DFT results

formula  symmetry  case  theory  remark  ZPE-uncorrected E_bind(O_i–vacancy) with attraction taken as positive [eV]  trapping energy of interstitial oxygen at the vacancy (positive if trapping is favourable, including r2SCAN zero-point energy) [eV]
NbN  P-6m2  O at a vacancy trap on the N sublattice, O coordination: 6 Nb + 2 N  PBEsol on rescaled r2SCAN geometries  not checked against measurements  6.13  6.17